Computed values

Fe on Al's site in wurtzite AlN [P63mc] (charge -1, spin 2, about Cs symmetry, nucleus: Al with 4 N at 1.86 to 1.90 Å, 3.05 Å from the atom with the most spin) was studied in DD-PBE0 on HSE06 geometries, where its ²⁷Al quadrupolar coupling constant equals -2.29 MHz and its ∫(ρ↑ − ρ↓) dV over the atom's Voronoi cell equals 0.006 electrons.